DFT results

crystal, case, method, remark, result
Pt substituting for one Mo atom at a depth of 4.6 Å in Mo(100), -, RPBE on rescaled rev-vdW-DF2 geometries, the same calculation in rev-vdW-DF2 missed its lab check on pure metals, "E_sub (Pt replacing Mo, solid Pt and Mo as references) 0.19 eV"
aluminum replacing one silicon atom in the topmost atomic plane of the nickel/silicon-terminated (010) surface of NiSi, lattice parameters b < a < c, RPBE on rescaled rev-vdW-DF2 geometries, the same calculation in rev-vdW-DF2 missed its lab check on pure metals, "E_sub (Al replacing Si, solid Al and Si as references) -0.18 eV; segregation energy relative to the equivalent site 5.0 Å below the surface (negative if this site is favored) -0.15 eV"
P in place of one Mo atom 2.3 Å below the Mo/Si-terminated tetragonal MoSi2(110) surface, P relaxes off the site, RPBE on rescaled rev-vdW-DF2 geometries, "the same calculation in rev-vdW-DF2 missed its lab check on pure metals; metastable, as a structure with a displaced host atom lies lower", "E_subst for P replacing Mo, with μ(P) = E(PH3, gas) − (3/2)E(H2, gas) and μ(Mo) = E(solid Mo) per atom 3.69 eV; segregation energy relative to the equivalent site 4.6 Å below the surface (negative if this site is favored) -1.02 eV"
"Ni_Si in TaSi2(10-12) (Si termination, depth 0.4 Å)", -, BEEF-vdW on rescaled rev-vdW-DF2 geometries, the same calculation in rev-vdW-DF2 missed its lab check on pure metals, "substitution energy E_sub (Ni from FM bulk Ni, Si to bulk Si) 1.04 eV; segregation energy relative to the equivalent site 4.2 Å below the surface (negative if this site is favored) 0.02 eV"
one Ir atom replacing one Si atom 3.1 Å under the Si-terminated (111) face of TiSi2 in the C54 structure, unit cell with a < b < c, r2SCAN+rVV10 on rescaled rev-vdW-DF2 geometries, the same calculation in rev-vdW-DF2 missed its lab check on pure metals; the clean surface is partly reconstructed, "E_sub (Ir replacing Si, solid Ir and Si as references) 0.18 eV; segregation energy relative to the equivalent site 4.4 Å below the surface (negative if this site is favored) -0.32 eV"
one Hf atom filling a single W vacancy 1.2 Å beneath the Si-terminated (112) facet of tetragonal-phase WSi2, -, rev-vdW-DF2, this method missed its lab check on pure metals, "E_sub (Hf replacing W, solid Hf and W as references) -0.26 eV; segregation energy relative to the equivalent site 5.1 Å below the surface (negative if this site is favored) -0.54 eV"
CoAl(110) slab with one Sn atom substituted at the Co site 4.1 Å below its Al/Co-terminated surface, -, r2SCAN+rVV10 on rescaled rev-vdW-DF2 geometries, the same calculation in rev-vdW-DF2 missed its lab check on pure metals; the slab may have a lower magnetic state, "substitution energy (Sn taken from solid α-Sn, Co returned to ferromagnetic solid Co) 4.23 eV"
Al in place of one N atom 0.8 Å below the N-terminated ε-TaN(10-11) surface, Al relaxes off the site, rev-vdW-DF2, this method missed its lab check on pure metals, "substitution energy (Al taken from solid Al, N returned to gaseous NH3 minus 3/2 H2) 1.32 eV; segregation energy relative to the equivalent site 4.8 Å below the surface (negative if this site is favored) -6.81 eV"
Mo substituting for W in amorphous Ni55W45, averaged over sites, PBEsol on r2SCAN geometries, not checked against measurements; a learned potential made the glass; only 1 site gave a value, substitutional energy with respect to bulk molybdenum and bulk tungsten -0.07 eV
O in place of one Co atom 0.1 Å below the Co/Si-terminated CoSi(100) surface, O relaxes off the site, BEEF-vdW on rescaled rev-vdW-DF2 geometries, the same calculation in rev-vdW-DF2 missed its lab check on pure metals; the clean slab may be magnetic, "substitutional formation energy (O from H2O(g) − H2(g), Co to ferromagnetic solid Co) 0.01 eV"
one Ag dopant at a first-layer W lattice site of the W(100) slab, -, rev-vdW-DF2, this method missed its lab check on pure metals, "E_sub (Ag replacing W, solid Ag and W as references) -0.56 eV; segregation energy relative to the equivalent site 4.6 Å below the surface (negative if this site is favored) -3.10 eV"
"Al_Si in CoSi2(111) (Si termination, depth 6.1 Å)", -, RPBE on rescaled rev-vdW-DF2 geometries, the same calculation in rev-vdW-DF2 missed its lab check on pure metals; the thin clean slab is slightly more stable with its upper planes slid, "E_sub (Al replacing Si, solid Al and Si as references) 0.12 eV"